Calculated properties

Within r2SCAN on HSE06 geometries, the Ir_Si defect in 4H-silicon carbide (4H polytype, charge -1, spin 1, on the hexagonal site of Si, about Cs symmetry, nucleus: Ir with 4 C at 2.01 to 2.08 Å, part of the defect and with the most spin) (remark: the ground state is unsure) is found to have a Voronoi atomic spin population ρ of 0.786 electrons.